First-principles data

- CaZnAg4 (F-43m, #216): MACE-MPA-0 (machine-learned potential) longitudinal acoustic velocity (polycrystalline average) 3.301 km s⁻¹, speed of sound (shear waves, polycrystal) 1.418 km s⁻¹, Debye temperature from elastic wave velocities 174.0 K